DFT results

Within ωB97M-V/SMD//B3LYP-D4, the first transition state in the aqueous cleavage of the B-N bond of B(NH2)2-NHB(NH2)2 (a cluster model of boron nitride) by OH⁻ (3 further explicit waters, etchant at 1 mol/L, associative path; at this point: B-O forms) is found to have a B-N Wiberg bond order (bond to the leaving group) of 0.96, an intrinsic atomic orbital charge on the central B of 0.73 e, an intrinsic atomic orbital charge on the leaving N of -0.84 e and a B-O Wiberg bond order (forming bond) of 0.26. the fourth transition state in the aqueous cleavage of the B-N bond of B(NH2)2-NHB(NH2)2 (a cluster model of boron nitride) by HF2⁻ (3 further explicit waters, etchant at 1 mol/L, associative path; at this point: B-N breaks) was studied in ωB97M-V/SMD//B3LYP-D4, where its B-N Wiberg bond order (bond to the leaving group) equals 0.22, its intrinsic atomic orbital charge on the central B equals 0.88 e and its intrinsic atomic orbital charge on the leaving N equals -0.80 e.